PBEsol0 gives Al3PBiSb in P3m1 a calculated band gap Eg of 0.81 eV. PBE predicts that Mg4As2S in P-6m2 (P-6m2 order with 100% unlike pairs) has an average volume per atom of 26.6 Å³/atom. LDA predicts that a sheet of CdO (on the lattice of SnO) (remark: without LO-TO splitting) has a highest Γ-point phonon frequency of 392 1/cm. PBEsol gives BC2N in P2221 (-2.4% biaxial strain in the (010) plane) a lowest Γ-point phonon frequency excluding acoustic modes (imaginary reported as negative) of 696.1 1/cm and a mean clamped-ion dielectric constant of 5.616. PBEsol+U gives KCoO2 in I-4 (biaxially strained by -0.75% in the (001) plane) a total magnetic moment per atom of 0.00 Bohr magnetons per atom. PET-OMat-S (machine-learned potential) gives TiBrCl in P4/nmm a lowest Γ-point phonon frequency excluding acoustic modes (imaginary reported as negative) of 34.16 1/cm. PBE predicts that CoNiSi in F-43m has an average volume per atom of 12.8 Å³/atom. PET-OMat-S (machine-learned potential) predicts that Cd2SSe in P3m1 (on the lattice of Hg2SSe) has an elastic stiffness coefficient c44 of 14.89 GPa, an isotropic Poisson ratio (VRH) of 0.323, a longitudinal wave velocity of the polycrystalline aggregate of 3.630 km s⁻¹, an aggregate shear-wave velocity VS of 1.858 km s⁻¹ and a Debye temperature from elastic constants of 201.9 K. r2SCAN+D3(BJ) predicts that Sb2SeTe2 in R3m ([11-20] axis strained uniaxially by +1%) has an E_strain of 0.539 meV/atom and a uniaxial tensile stress (negative in compression) of 0.570 GPa. PET-OMat-S+D3(BJ) (machine-learned potential) predicts that Na2CaOF2 in P4/mmm (-0.5% biaxial strain in the (001) plane) has an E_strain of 0.263 meV/atom and a mean in-plane normal stress in the tension-positive convention of -0.520 GPa. PBEsol predicts that ordered Ge0.3Si0.7 in R3m (biaxially strained by +1.6% in the (010) plane) has an average volume per atom of 21.4 Å³/atom. PBE+D3 predicts that ordered AlP0.5As0.5 in P3m1 has a hole effective mass (harmonic mean over directions) of 0.350 m₀. PBE predicts that Ta2WAl9 in Fmmm has an E_form of -0.25 eV atom⁻¹. LDA gives Sn2CO in R-3m an E_form of 0.10 eV atom⁻¹. LDA predicts that Cs2RbTaO8 in I-42m (+1% biaxial strain in the (001) plane) has an average electron effective mass of 1.17 m₀. PBEsol gives YAl3N4 in P3m1 a lowest Γ-point phonon frequency excluding acoustic modes (imaginary reported as negative) of 76.07 1/cm, a mean clamped-ion dielectric constant of 5.758, a n_avg (long-wavelength limit, mean over directions) of 2.400 and a Δn (ne − no) of -0.105.